DFT results

Y2RhPd [Fm-3m]; r²SCAN; real part ε1 of the complex permittivity for 633 nm light -4.7; ε″(633 nm) 10
YSc2Zn3 [P4/mmm]; r²SCAN; real part ε1 of the complex permittivity for 633 nm light 3.2; ε″(633 nm) 18